* α-cristobalite SiO2(101) with 4.9 single silanols per nm², reaction O-La(iPrCp)2* + O3 → O-La(iPrCp)(iPrCpO3)* (oxidant's insertion; following O-H* + La(iPrCp)3 → O-La(iPrCp)2* + iPrCpH; the grafted La is bonded to two O and two OH of the surface), 1.63 nm² cell: RPBE//r²SCAN+rVV10 (remark: not checked against measurements; a barrierless path may exist; a higher saddle may lie on the way; an electron probably moves on adsorption; one determinant describes ozone poorly; the reference surface relaxed to a lower form; the surface has already gained unpaired spins) activation barrier (from the adsorbed state) 0.91 eV
* otherwise clean germanium(001)-2×1, strained by +1.5% in-plane, reaction PH2* → PH* + H* (decomposition of an adsorbed fragment; the group's H moves to a surface Ge atom that is two bonds from its site, and its P atom bonds to a surface Ge atom that is two bonds from its site) at the two atoms of one dimer (Ge-PH2 and Ge-H), cell cross-section 2.64 nm² parallel to the surface: RPBE//r²SCAN+rVV10 (remark: r2SCAN+rVV10 missed its lab check on barriers; a state with two lone dangling bonds may have a lower, spin-polarized form; a structure isn't fully relaxed; its electronic state is in doubt; the path was followed in a higher electronic state) activation barrier 1.49 eV, reverse barrier 0.75 eV
* H-passivated Si(100)-(2×1), each dimer atom bonded to one H, reaction Si-H* + Sb(OEt)3 → Si-Sb(OEt)2* + EtOH (ligand exchange on a hydrogen-ended surface), cell cross-section 1.18 nm² parallel to the surface: r²SCAN+rVV10 (remark: not checked against measurements) activation barrier (from the adsorbed state) 0.91 eV, transition-state energy (relative to the separated reactants) 0.32 eV, reverse barrier (from the adsorbed products) 0.19 eV
* amorphous Si3N4 with NH2 and NH surface densities of 4.3 and 4.3 nm⁻², etch step (*N)3Si(NH2) + HF(g) + H2O(g) → (*N)2SiF(NH2) + *NH + H2O(g) (HF breaking the Si-N back bond, with H2O as the proton's relay), reaction site: Si, initial bonds to N: 1.72, 1.75, 1.77 and 1.77 Å, bond broken: 1.77 Å, cell area: 1.16 nm²: rev-vdW-DF2//r²SCAN+rVV10 (remark: r2SCAN+rVV10 missed its lab check on barriers; a higher saddle may lie on the way; a lower path may exist; a proton is already shared or passed in the adsorbed state; its edge-sharing tetrahedra may be unusually reactive; one patch of a glass that a learned potential made; one site of one small amorphous model; the surface is metastable, as it has a lower form) activation barrier (from the adsorbed state) 1.91 eV